Calculated properties

Crystal & Symmetry & Case & Functional & Remark & Result \\
\hline
alpha-NbO2 & I41/a & F on O's site, on the 16f site with 3 Nb neighbours at a mean 2.08 Å & HSE & a lower state may be missing; a further charge may be stable; this method missed its lab check & most positive stable charge state 1 e; q$_{min}$ (lowest stable charge state) 0.00 e \\
TiN(100) slab, initially bare, with S surface coverage of 16.8 atoms per square nanometre & - & removal of one surface atom as Ti(g), 0.71 nm² slab cell & RPBE//r2SCAN+rVV10 & not checked against measurements; a rebuilt layer, which a real surface needn't reach; an upper bound; the slab may be too thin & E$_{removal}$ (easiest site found, any ligands from the surface) 9.84 eV \\
wurtzite AlN & - & C$_{\mathrm{N}}$–Ga$_{\mathrm{Al}}$ complex, lowest formation energy configuration for each q & DD-r2SCAN & not checked against measurements & lowest principal value of the force dipole tensor at defect charge q = 0 (positive when it dilates the crystal) 4.1 eV; middle principal value of the elastic dipole tensor P$_{ij}$ at q = 0 (positive = expands the crystal) 9.3 eV; largest eigenvalue of the defect force-dipole tensor at charge 0 (positive when the defect expands the lattice) 10.0 eV \\
Nb$_{4}$N$_{3}$ & I4/mmm & scandium diffusion via vacancies, Nb-site substitutional–vacancy pair, vacancy also on the Nb site & optB86b-vdW on r2SCAN geometries & not checked against measurements; activation energies built on it missed their lab check & migration energy in the (001) plane 3.72 eV; upper bound on the 3D migration barrier 4.48 eV; maximum saddle-point energy of the dopant-moving jumps, with the lowest dopant–vacancy pair as zero 3.72 eV \\
amorphous SiO$_{2}$ with a surface OH density of 4.1 nm⁻² & - & reaction O-H* + O-SnMe(NMe2)2* → (O)2SnMe(NMe2)* + HNMe2 (later ligand exchange; following O-H* + SnMe(NMe2)3 → O-SnMe(NMe2)2* + HNMe2; the grafted Sn is bonded to one O of the surface), A$_{cell}$ = 1.45 nm² & r2SCAN+rVV10 & one patch of a glass that a learned potential made & position of the slab's highest filled level on the vacuum scale following the reaction and release of any volatile product -5.40 eV; lowest unoccupied orbital energy of the slab on the vacuum scale after the step, once any gaseous product has left -1.71 eV; net change over the step in the simulation cell's out-of-plane dipole (positive outwards, initial surface to final surface, any gas-phase product removed) -0.34 e Å \\
amorphous In-Ga mixed oxide with a molar In-to-Ga ratio of 2:1 & - & In atom (with a share of the trapped electrons; neighbours O at 2.17, 2.21, 2.23, 2.34 and 2.37 Å; nearest metal Ga at 3.08 Å; 1.86 Å from the defect) at an O vacancy (charge 0; the missing O was bonded to 2 In and 1 Ga; nearest metals Ga at 1.5 Å, In at 1.9 Å, In at 2.4 Å, In at 3.2 Å and Ga at 3.3 Å) & HSE06 ΔSCF on r2SCAN geometries & not checked against measurements; a learned potential made the glass & In 3d chemical shift in binding energy, referenced to the average of all In sites in the defect-free film -0.55 eV \\
fluorinated wurtzite-phase ZnO(10$\bar{1}$0) carrying 11.9 F/nm² & - & C atom (bonded to 2 O and C) of intact adsorbed acetic acid, surface concentration Γ = 0.75 nm⁻² & r2SCAN+rVV10 & the surface is metastable, as it has a lower form & shortest C–O bond 1.27 angstrom; longest C–O bond length 1.28 angstrom; interatomic distance between bonded C atoms 1.48 angstrom; Δz above the uppermost heavy atom of the adsorbate-free surface 0.4 angstrom \\
GaN:Sn (P6₃mc) with [Sn] = 6.1×10²⁰ cm⁻³ (1.39% of N sites) & - & without spin-orbit coupling, periodic arrangement of neutral dopant atoms, undoped bulk r2SCAN cell dimensions & LAK on r2SCAN geometries & not checked against measurements & calculated centroid of the lowest minority-spin in-gap impurity band above the VBM 1.38 eV; calculated lower band edge of the lowest impurity band in the minority-spin channel inside the gap, above the valence-band top 1.34 eV; calculated top of the lowest minority-spin impurity band in the gap above the valence band edge 1.40 eV; occupancy of the lowest minority-spin impurity band in the band gap 100 %; Sn contribution to the lowest impurity band within the band gap, minority-spin channel 35 %; fraction of the lowest minority-spin in-gap impurity band localized on the neighbors of Sn 23 % \\
abstraction reaction H + Ta(N(CH$_{3}$)$_{2}$)5 → Ta(CH$_{3}$NCH$_{2}$)(N(CH$_{3}$)$_{2}$)4 + H$_{2}$ (gas phase) & - & - & transition-state theory with Eckart tunneling on ωB97M-V//ωB97X-D3(BJ) & not checked against measurements & log₁₀[k$_{∞}$(100 °C)/(cm³ molec⁻¹ s⁻¹)] -12.2; log₁₀[k$_{∞}$(200 °C)/(cm³ molec⁻¹ s⁻¹)] -11.8; log₁₀[k$_{∞}$(300 °C)/(cm³ molec⁻¹ s⁻¹)] -11.6; log₁₀[k$_{∞}$(400 °C)/(cm³ molec⁻¹ s⁻¹)] -11.4 \\
Al$_{3}$Pt$_{2}$ & P$\bar{3}$m1 & off-center O on Pt's site & RPBE & not checked against measurements; a lower pair with a displaced host atom isn't counted & formation energy relative to the most stable O site in the extreme Pt-rich limit, where a native defect has zero formation energy 0.54 eV \\
gaseous TiCpF & - & name: (cyclopentadienyl)fluorotitanium & binary-encounter-Bethe (BEB) theory on G0W0 levels//ωB97X-D3(BJ) & not checked against measurements & peak electron-impact TICS 16.8 Å²; electron energy E$_{max}$ at peak ionization cross section 78 eV \\
amorphous In-Zn mixed oxide with a molar In-to-Zn ratio of 1:2 & - & O atom (bonded to 3 In and 1 Zn; to 2 In and 1 Zn without the defect; 2.41 Å from the defect) at an O vacancy holding two H (charge +2; as one H on metal and a hydroxyl; the missing O was bonded to 2 In and 1 Zn; nearest metals Zn at 1.9 Å, In at 2.0 Å, In at 2.0 Å, In at 3.2 Å and Zn at 3.9 Å) & HSE06 on r2SCAN geometries & such values missed their lab check; a learned potential made the glass & ¹⁷O NMR quadrupolar coupling parameter C_Q -4.39 MHz \\
amorphous In-Zn mixed oxide with a molar In-to-Zn ratio of 2:1 & - & Zn atom (neighbours O at 1.96, 1.96 and 2.00 Å; H at 1.71 Å; nearest metal Zn at 3.05 Å; 1.71 Å from the defect) at an O vacancy holding two H (charge 0; as two H on metals; the missing O was bonded to 2 In and 2 Zn; nearest metals Zn at 2.1 Å, In at 2.3 Å, In at 2.5 Å, In at 3.0 Å and Zn at 3.3 Å) & HSE06 on r2SCAN geometries & such values missed their lab check; a learned potential made the glass; includes a lasting rearrangement of the glass & ⁶⁷Zn NQCC (C_Q) -16.6 MHz; electric field gradient asymmetry parameter 0.74 \\
3C-SiC & - & Fe$_{\mathrm{Si}}$ defect, 3C polytype, charge +1, spin 1/2, about D2d symmetry, nucleus: Si with 4 C at 1.88 to 1.91 Å, 3.1 Å from the atom with the most spin, mean of 8 alike & DD-PBE0 on HSE06 geometries & the ground state is unsure; may be spin-contaminated & net unpaired spin inside the atomic Voronoi polyhedron 0.002 electrons \\
amorphous InGaZnO$_{4}$ with 6.9 OH/nm² & - & band of the bend of OH bonded to Ga and In (the higher in wavenumber of 2 such; one mode per cell) at the reacting site before the step O-H* + HfCl4 → O-HfCl3* + HCl, 1.2 nm² per periodic cell & r2SCAN+rVV10 & such values missed their lab check in r2SCAN+rVV10; one small patch, and a learned potential made the glass & harmonic frequency ω 1052 cm^-1; ω$_{harm}$ (D in place of H) 778 cm^-1 \\
RuSi & Pm$\bar{3}$m & Cu$_{\mathrm{Si}}$ defect, chemical-potential range limited by precipitation of the pure elements or by vacancies forming spontaneously, without other compounds as competing phases & r²SCAN & not checked against measurements; may not be converged with the cell's size & defect formation energy of dissolved Cu, Ru-rich chemical potentials, bulk Cu reference 0.33 eV; defect formation energy of dissolved Cu, Si-rich chemical potentials, bulk Cu reference 0.60 eV \\
bare Rh(111) & - & N atom (in NH; bonded to H, and to 3 Rh of the surface) of the adsorbed product of the step NH2* → NH* + H* (earlier: NH2 is adsorbed alone), coverage 1.01 per nm² & r2SCAN+rVV10 & the product may have lower forms & d(N–H) 1.02 angstrom; nitrogen–rhodium bond distance to the surface 1.97 angstrom; Δz above the uppermost heavy atom of the adsorbate-free surface 1.3 angstrom \\
reaction Al(CH3CH(CH2)CH3)(EtCp)* → Al(EtCp)* + CH3CH(CH2)CH3* on Al-terminated RuAl(100) & - & - & harmonic transition-state theory on optB88-vdW//rev-vdW-DF2 & the same calculation in rev-vdW-DF2 missed its lab check on barriers & log10 k$_{fwd}$ (s⁻¹) at 200 °C 5.6; log10 k$_{fwd}$ (s⁻¹) at 300 °C 7.2; log10 k$_{fwd}$ (s⁻¹) at 400 °C 8.3; log₁₀(k_−1/s⁻¹), reverse step, per site with θ = 1 for each reacting adsorbate, T = 300 °C 9.5 \\
ZrO$_{2}$:Ca (Pca2₁, 6.25% cation-site substitution, 3.12% of O sites vacant for charge balance) & - & 0% biaxial strain relative to the polar phase's (001) plane, lowest-energy orientation for this phase, one Zr$_{30}$Ca$_{2}$O$_{62}$ SQS cell & r²SCAN & not checked against measurements; the polar phase is strongly distorted; the best-oriented polar phase is strongly distorted & relative energy with respect to the ferroelectric Pca2_1 film 0.0 meV per formula unit \\
H-terminated Si(110) (one H per surface Si atom) & - & etch step (*Si)(*SiH)2SiF + HF(g) + H2O(g) → (*Si)(*SiH)SiF2 + *SiH2 + H2O(g) (HF breaking the Si-Si chain bond, with H2O as the proton's relay), A$_{cell}$ = 1.25 nm² & RPBE//r2SCAN+rVV10 & not checked against measurements & E$_{coads}$ (both molecules before reaction, negative when bound) -0.38 eV; overall reaction energy (isolated reactants to isolated products) 0.26 eV; ΔE$_{rxn}$ from isolated reactants to adsorbed products (before desorption) 0.21 eV; desorption energy E$_{des}$ of the volatile product 0.05 eV \\
gas-phase silylation reaction MoO$_{2}$Br$_{2}$ + Si$_{2}$Cl$_{6}$ → MoO$_{2}$(SiCl$_{3}$)Br + SiBrCl$_{3}$ & - & - & PBE0-D3(BJ)//ωB97X-D3(BJ) & not checked against measurements; a species has a lower, rearranged form & ΔH of reaction at 298 K 41.2 kJ mol⁻¹ \\
W_Si near the SiO$_{2}$/Si$_{3}$N$_{4}$ interface & - & site with 1 N and 3 O neighbors in amorphous SiO$_{2}$, 1.2 Å away from interface 2 & HSE & one site in one model; this method missed its lab check & isotropic 183W hyperfine splitting constant of the atom bearing the most spin density, in the +1 charge state -34.3 MHz \\
a bilayer of GaSe-type Ga2SeTe (Te-Ga-Ga-Se from the bottom) on SnSe2 in AbC BccB stacking & - & sites lettered from the bottom, anions in capitals, strained to a common lattice & DFT-LDA & not checked against measurements; rough, as the gap is nearly or fully closed & energy relative to AbC AbbA stacking 8.19 meV per unit cell; interlayer separation measured between the facing planes of atoms 3.063 angstrom; change in electrostatic potential from the bottom vacuum to the top vacuum 153.5 mV; rigid-layer shear mode frequency 16.1 cm^-1; layer-breathing mode (LBM) frequency for rigid layers 27.5 cm^-1 \\
GaP(110) slab, otherwise clean & - & reaction Cl* + H* → HCl(g) (recombinative desorption) at two bonded surface atoms (Ga-Cl and P-H), A$_{cell}$ = 1.25 nm² & HSE06-D3(BJ)//r2SCAN+rVV10 & its k-points omit Γ, so the gap may be too wide & calculated band gap of the thin slab before the reaction step (surface states included) 2.39 eV; highest occupied orbital energy E$_{HOMO}$ of the unreacted slab (vacuum level at zero) -6.27 eV; E$_{LUMO}$ of the slab vs. vacuum (before the step) -3.87 eV; calculated thin-slab band gap including surface states at the transition state 2.41 eV; calculated thin-slab E$_{g}$ including surface states after reaction and desorption of any gaseous byproduct 2.34 eV; position of the slab's highest filled level on the vacuum scale following the reaction and release of any volatile product -6.03 eV \\